Calculated properties

According to r2SCAN molecular dynamics, the recoil ejection of Si(NH2) from the surface of β-Si3N4(10-10) surface with 4.5 NH2/nm² and 4.5 NH/nm² (18.95 eV center-of-mass recoil of Si(NH2) along the outward normal, with its Si atom 2.23 Å below the highest atom and 3 Si-N bonds to the substrate, cell area 1.32 nm², T = 0 K, one trajectory) has a Si(NH2) height at 5.92 fs relative to its initial position of 0.530 Å, a Si(NH2) height at 11.97 fs relative to its initial position of 1.01 Å, a Si(NH2) height at 19.59 fs relative to its initial position of 1.50 Å, a Si(NH2) height at 29.4 fs relative to its initial position of 2.01 Å, a Si(NH2) height at 40.43 fs relative to its initial position of 2.52 Å and a Si(NH2) height at 52.43 fs relative to its initial position of 3.03 Å.